First-principles data

compound  case  theory  remark  result
hydrogen-covered silicon (111) surface  reaction SiH3CH3(g) + H* → SiH2CH3* + H2(g) (exchange with a surface group; the two bonds swap partners) at a surface Si atom, lateral cell area of 1.15 nm²  transition-state theory on r²SCAN+rVV10  not checked against measurements  log10 of the rate of crossing the barrier in s⁻¹ (from the gas at 1 Torr, per free site, 400 °C) -14.1; log10 of the rate of crossing the barrier in s⁻¹ (from the gas at 1 Torr, per free site, 600 °C) -10.2; log10 of the rate of crossing the barrier in s⁻¹ (from the gas at 1 Torr, per free site, 800 °C) -7.7; log10 of the rate of crossing the barrier in s⁻¹ (from the gas at 1 Torr, per free site, 1000 °C) -5.9
V_N + F near the Al2O3/Al0.25Ga0.75N(0001) interface  at a depth of 1.5 Å in Al0.25Ga0.75N, measured from interface 1 between its Ga face (0001) and Al2O3  DFT-HSE06  one site in one model; the defect moves or rebonds away from this site; a lower state of another sort isn't counted; not checked against measurements  binding energy (positive if bound) relative to interstitial F 5.1 Å into the Al0.25Ga0.75N (Fermi level at the VBM of Al0.25Ga0.75N) 4.13 eV
Si0.5Ge0.5(100)-(2×1), with one H on each dimer atom, then modified (added O: 13.1 per nm²)  recoil ejection of SiO from the surface, kick along the outward normal to the group SiO as a whole with ligands that it shared with its neighbours, which has 3 Si-O and 1 O-Si bonds to the surface and whose Si lies 4.83 Å below the highest atom, 1.22 nm² cell at 0 K, one trajectory after a recoil of 22.4 eV  r²SCAN molecular dynamics  -  force pulling the SiO back (at 5.53 fs) 10.75 eV/Å; force pulling the SiO back (at 11.58 fs) 11.41 eV/Å; force pulling the SiO back (at 18.76 fs) 6.11 eV/Å; force pulling the SiO back (at 28.63 fs) 3.99 eV/Å; force pulling the SiO back (at 38.99 fs) 3.30 eV/Å; force pulling the SiO back (at 50.54 fs) -0.24 eV/Å
low-density amorphous InGaZnO4 (5.53 g/cm³)  O atom (bonded to 4 In; 3.40 Å from the defect) at interstitial H (charge +1; as a hydroxyl; nearest metals In at 2.5 Å, In at 2.6 Å, Ga at 2.9 Å, In at 3.2 Å and In at 3.5 Å)  DFT-r2SCAN  such values missed their lab check; a learned potential made the glass  quadrupole coupling C_Q of ¹⁷O 3.46 MHz; field-gradient asymmetry η 0.83